{"formula": "monoclinic indium gallium zinc oxide", "sg": "P2/m", "case": "Mn replacing Ga, Ga and Zn ordered in rows, charge +1, spin 3/2, about Cs symmetry, nucleus: O with 1 Mn at 1.78 Å and 2 Zn at 2.04 Å, 1.78 Å from the atom with the most spin", "xc": "r2SCAN on HSE06 geometries", "C_Q(¹⁷O) [MHz]": -6.39, "local spin population from Voronoi analysis [electrons]": 0.038}
{"formula": "OH-terminated α-cristobalite SiO2(101) bearing 4.9 single Si–OH groups per square nanometer", "case": "Cl atom (in CH3Cl3MoO; bonded to Mo; accepting an H bond from O; one of 3 alike) of the adsorbed product of the step O-MoCl4* + MeOH → O-MoCl3(OMe)* + HCl (earlier: MoCl5 binds at O-H and loses Cl as HCl), coverage 0.61 per nm²", "xc": "r2SCAN on r2SCAN+rVV10 geometries", "remark": "the product may have lower forms", "net Bader charge of the chlorine atom in the ground state [e]": -0.54, "Bader charge on core-ionised Cl, counting the hole's positive charge [e]": 0.08, "extra electrons in the adsorbate's Bader volumes with the core hole relative to the ground state (overestimate of charge transfer)": 0.16, "full span of initial-state Cl 2p3/2 XPS shifts within the set of like atoms (highest − lowest) [eV]": 0.53}